First-principles data

formula, symmetry, system, method, remark, result
4H-carborundum, -, "B dopant on a C site complexed with a missing Si atom (B(C)–v(Si)), on the hexagonal site of C and the hexagonal site of Si, net spin 0 μB at charge +1 and 1 μB at charge 0", DD-r²SCAN, "one charge is never the lowest (negative U); the same atoms are lower as another defect; the spin is unsure; it has rearranged away from the named sites; the carrier changes its orbital on the way; such barriers missed their lab check, and real ones can be far lower", Marcus capture barrier (electron capture at charge +1) 0.16 eV; classical capture barrier from the configuration-coordinate curves (hole capture at charge 0) 2.27 eV; Marcus capture barrier (hole capture at charge 0) 1.39 eV
wurtzite ZnO, P63mc, "Tc on Zn's site, net spin 2 μB at charge +3 and 1 μB at charge +2", HISS, "the spin is unsure; such barriers missed their lab check, and real ones can be far lower", Marcus capture barrier (electron capture at charge +3) 0.24 eV; classical capture barrier from the configuration-coordinate curves (hole capture at charge +2) 0.11 eV; Marcus capture barrier (hole capture at charge +2) 0.09 eV
rutile (titanium(IV) oxide), -, "Os dopant on a Ti site (Os(Ti)), net spin 3 μB at charge +1 and 2 μB at charge 0", DD-r²SCAN, "the carrier changes its orbital on the way; depends on the cell's size; such barriers missed their lab check, and real ones can be far lower", Marcus capture barrier (electron capture at charge +1) 0.01 eV
baddeleyite (zirconium(IV) oxide), -, "vanadium dopant on a Zr site, net spin 1 μB at charge +2 and 0 μB at charge +1", DFT-HSE06, "the same atoms are lower as another defect; the host also self-traps holes; from an extrapolated curve; such barriers missed their lab check, and real ones can be far lower", Marcus capture barrier (hole capture at charge +1) 0.12 eV
cubic diamond (carbon), -, "substitutional S dopant complexed with a H interstitial defect (S(C)–H(i)), net spin 0 μB at charge +1 and 1 μB at charge 0", DFT-HSE06, "the carrier changes its orbital on the way; such barriers missed their lab check, and real ones can be far lower", Marcus capture barrier (electron capture at charge +1) 0.34 eV
wurtzite aluminium nitride, -, "Sb dopant on a N site (Sb(N)), net spin 2 μB at charge +2 and 1 μB at charge +1", DD-r²SCAN, "the spin is unsure; such barriers missed their lab check, and real ones can be far lower", Marcus capture barrier (hole capture at charge +1) 0.50 eV
ordered Hf0.5Zr0.5O2, "Pc, No. 7", "W dopant on a Hf site complexed with a H interstitial defect (W(Hf)–H(i)), net spin 1 μB at charge +2 and 2 μB at charge +1, in a metastable form at charge +1", HISS, "the pair isn't bound at some charges; the host also self-traps holes; such barriers missed their lab check, and real ones can be far lower", Marcus capture barrier (hole capture at charge +1) 1.78 eV
bixbyite diindium trioxide, -, "Mg dopant on an In site complexed with a missing In atom (Mg(In)–v(In)), on the In site with 6 O neighbours at a mean 2.18 Å and the In site with 6 O neighbours at a mean 2.19 Å, net spin 3 μB at charge +1 and 2 μB at charge 0", HISS, "the same atoms are lower as another defect; such barriers missed their lab check, and real ones can be far lower", Marcus capture barrier (electron capture at charge +1) 0.24 eV
wurtzite gallium mononitride, -, "As dopant on a N site complexed with a missing N atom (As(N)–v(N)), net spin 0 μB at charge +1 and 1 μB at charge 0, in a metastable form at charge +1", HISS, "such barriers missed their lab check, and real ones can be far lower", Marcus capture barrier (electron capture at charge +1) 0.00 eV; classical capture barrier from the configuration-coordinate curves (hole capture at charge 0) 1.93 eV; Marcus capture barrier (hole capture at charge 0) 1.52 eV
2H-tungsten(IV) selenide, "P63/mmc, No. 194", "missing W atom (v(W)), net spin 2 μB at charge 0 and 3 μB at charge -1, in a metastable form at charge 0", DFT-r2SCAN, "the spin is unsure; the carrier changes its orbital on the way; such barriers missed their lab check, and real ones can be far lower", Marcus capture barrier (electron capture at charge 0) 1.91 eV; Marcus capture barrier (hole capture at charge -1) 0.19 eV
α-quartz silicon(IV) oxide, -, "N dopant on an O site complexed with a F interstitial defect (N(O)–F(i)), net spin 1 μB at charge -1 and 0 μB at charge -2", HISS, "it has rearranged away from the named sites; the pair isn't bound at some charges; other motions may carry the capture; one vibration describes it poorly; such barriers missed their lab check, and real ones can be far lower", Marcus capture barrier (hole capture at charge -2) 1.43 eV
sphalerite-type cadmium(II) telluride, -, "Pb dopant on a Cd site (Pb(Cd)), net spin 1 μB at charge +1 and 0 μB at charge 0", DD-r²SCAN, "such barriers missed their lab check, and real ones can be far lower", Marcus capture barrier (electron capture at charge +1) 1.21 eV; classical capture barrier from the configuration-coordinate curves (hole capture at charge 0) 0.20 eV; Marcus capture barrier (hole capture at charge 0) 0.13 eV
cubic boron monoarsenide, -, "Cr dopant on a B site (Cr(B)), net spin 2 μB at charge +1 and 3 μB at charge 0", DFT-HSE06, "may be a broken-symmetry spin state; such barriers missed their lab check, and real ones can be far lower", Marcus capture barrier (electron capture at charge +1) 2.25 eV; Marcus capture barrier (hole capture at charge 0) 0.01 eV
rock-salt magnesium monoxide, -, "C dopant on an O site (C(O)), net spin 1 μB at charge +3 and 2 μB at charge +2, in a metastable form at charge +3", HISS, "it has rearranged away from the named sites; one charge is never the lowest (negative U); one vibration describes it poorly; such barriers missed their lab check, and real ones can be far lower", Marcus capture barrier (electron capture at charge +3) 1.50 eV; classical capture barrier from the configuration-coordinate curves (hole capture at charge +2) 0.01 eV; Marcus capture barrier (hole capture at charge +2) 0.03 eV
β-gallium sesquioxide, "C2/m, No. 12", "Pb dopant on a Ga site (Pb(Ga)), on the Ga site with 6 O neighbours at a mean 2.00 Å, net spin 0 μB at charge +1 and 1 μB at charge 0", DFT-HSE06, "one charge is never the lowest (negative U); the host also self-traps holes; from an extrapolated curve; such barriers missed their lab check, and real ones can be far lower", Marcus capture barrier (hole capture at charge 0) 1.10 eV
baddeleyite-type hafnium(IV) oxide, -, "Ca dopant on a Hf site complexed with a missing O atom (Ca(Hf)–v(O)), on the O site with 3 Hf neighbours at a mean 2.08 Å, net spin 0 μB at charge 0 and 1 μB at charge -1, in a metastable form at charge -1", DD-r²SCAN, "such barriers missed their lab check, and real ones can be far lower", Marcus capture barrier (electron capture at charge 0) 0.03 eV
indium gallium zinc oxide (InGaZnO4), "P2/m, No. 10", "antisite Ga on the Zn sublattice complexed with antisite Zn on the Ga sublattice (Ga(Zn)–Zn(Ga)), with its cations ordered, net spin 1 μB at charge +1 and 0 μB at charge 0, in a metastable form at charge 0", DFT-HSE06, "from an extrapolated curve; such barriers missed their lab check, and real ones can be far lower", Marcus capture barrier (electron capture at charge +1) 1.09 eV; classical capture barrier from the configuration-coordinate curves (hole capture at charge 0) 0.06 eV; Marcus capture barrier (hole capture at charge 0) 0.09 eV
Si2N2O, Cmc21, "O on N's site, net spin 0 μB at charge -1 and 1 μB at charge -2, in a metastable form at charge -2", DFT-r2SCAN, "one charge is never the lowest (negative U); one charge would lose its carrier to a band; from an extrapolated curve; such barriers missed their lab check, and real ones can be far lower", Marcus capture barrier (electron capture at charge -1) 0.54 eV
zinc-blende GaAs, F-43m, "interstitial Mo, net spin 2 μB at charge +2 and 1 μB at charge +1", DFT-HSE06, "such barriers missed their lab check, and real ones can be far lower", Marcus capture barrier (electron capture at charge +2) 1.06 eV; Marcus capture barrier (hole capture at charge +1) 0.07 eV
zinc-blende ZnS, "F-43m, No. 216", "N dopant on a S site (N(S)), net spin 1 μB at charge +2 and 0 μB at charge +1", HISS, "it has rearranged away from the named sites; the carrier changes its orbital on the way; such barriers missed their lab check, and real ones can be far lower", Marcus capture barrier (electron capture at charge +2) 1.59 eV; classical capture barrier from the configuration-coordinate curves (hole capture at charge +1) 0.13 eV; Marcus capture barrier (hole capture at charge +1) 0.08 eV
cubic yttrium sesquioxide, -, "O self-interstitial (O(i)), net spin 1 μB at charge -1 and 0 μB at charge -2", DFT-r2SCAN, "one charge is never the lowest (negative U); from an extrapolated curve; such barriers missed their lab check, and real ones can be far lower", Marcus capture barrier (electron capture at charge -1) 1.29 eV
α-quartz GeO2, P3121, "Y on Ge's site, net spin 2 μB at charge +1 and 1 μB at charge 0", DFT-r2SCAN, "it has rearranged away from the named sites; the same atoms are lower as another defect; the spin is unsure; the carrier changes its orbital on the way; from an extrapolated curve; such barriers missed their lab check, and real ones can be far lower", Marcus capture barrier (electron capture at charge +1) 1.29 eV; classical capture barrier from the configuration-coordinate curves (hole capture at charge 0) 0.20 eV; Marcus capture barrier (hole capture at charge 0) 0.17 eV
alpha-Al2O3, R-3c, "N on O's site next to a vacancy of O, net spin 0 μB at charge +3 and 1 μB at charge +2, in a metastable form at charge +2", DFT-HSE06, "it has rearranged away from the named sites; a lower electronic state was found; other motions may carry the capture; the carrier moves to other atoms on the way, and a lower barrier may exist; one vibration describes it poorly; such barriers missed their lab check, and real ones can be far lower", Marcus capture barrier (electron capture at charge +3) 0.71 eV
zinc-blende gallium monophosphide, -, "Mn dopant on a Ga site (Mn(Ga)), net spin 4 μB at charge 0 and 5 μB at charge -1", DFT-r2SCAN, "such barriers missed their lab check, and real ones can be far lower", Marcus capture barrier (hole capture at charge -1) 0.11 eV
cubic boron nitride, -, "Co dopant on a B site (Co(B)), net spin 1 μB at charge +1 and 2 μB at charge 0", DD-r²SCAN, "such barriers missed their lab check, and real ones can be far lower", Marcus capture barrier (hole capture at charge 0) 0.25 eV
diamond cubic Si, Fd-3m, "Al on Si's site next to Ga on Si's site, net spin 0 μB at charge 0 and 1 μB at charge -1", DFT-HSE06, "such barriers missed their lab check, and real ones can be far lower", Marcus capture barrier (electron capture at charge 0) 0.14 eV; Marcus capture barrier (hole capture at charge -1) 0.05 eV
diamond-cubic germanium, "Fd-3m, No. 227", "single vacancy complexed with a Li interstitial defect (v(Ge)–Li(i)), net spin 2 μB at charge -1 and 1 μB at charge -2", DFT-r2SCAN, "the spin is unsure; depends on the cell's size; the carrier changes its orbital on the way; less sure for a partly filled level; such barriers missed their lab check, and real ones can be far lower", Marcus capture barrier (electron capture at charge -1) 0.22 eV; Marcus capture barrier (hole capture at charge -2) 0.35 eV
tetragonal strontium titanium trioxide, -, "Tc dopant on a Ti site (Tc(Ti)), net spin 0 μB at charge +3 and 1 μB at charge +2", DD-r²SCAN, "the carrier changes its orbital on the way; depends on the cell's size; may include a distortion of the host itself; such barriers missed their lab check, and real ones can be far lower", Marcus capture barrier (electron capture at charge +3) 0.70 eV; classical capture barrier from the configuration-coordinate curves (hole capture at charge +2) 0.05 eV; Marcus capture barrier (hole capture at charge +2) 0.05 eV
ZnTe, F-43m, "Sb on Zn's site, net spin 0 μB at charge +1 and 1 μB at charge 0", HISS, "other motions may carry the capture; one vibration describes it poorly; such barriers missed their lab check, and real ones can be far lower", Marcus capture barrier (hole capture at charge 0) 0.17 eV